Computed values

Q: What does r2SCAN, harmonic give for TmAgTe2 in R-3m, #166 (element: Ag)?
A: The lowest optical phonon at Γ (negative if imaginary) by r2SCAN is 39 cm⁻¹, the highest phonon at Γ without the LO shift by r2SCAN is 135 cm⁻¹, the lowest phonon among the waves that double the cell (negative if imaginary) by r2SCAN is -20 cm⁻¹, the most imaginary phonon (negative, or 0 if there is none) by r2SCAN is -20 cm⁻¹ and the top of the phonon spectrum by r2SCAN is 158 cm⁻¹.